First-principles data

According to a thermal average over PBEsol's bands (fitted to HSE06's, with spin-orbit coupling), α-GaN (carriers: holes) has a hole transport effective mass m*_σ from HSE06 bands of 1.531 m0.

According to phonons alone in r2SCAN, at 300 K, La3S4 in I-43d has an electron mean free path λ at 300 K (r2SCAN) of 0.8 nm.